Calculated properties

crystal & symmetry & system & functional & hole mass (harmonic mean over directions) [m_e] & energy relative to the unstrained cell [meV/atom] & uniaxial stress, positive in tension [GPa] \\
\hline
ordered Mg$_{0.5}$Zn$_{0.5}$Se & P3m1 & +4.5% uniaxial strain along [0001] & DFT-PBEsol & 0.347 & 11.73 & 3.585 \\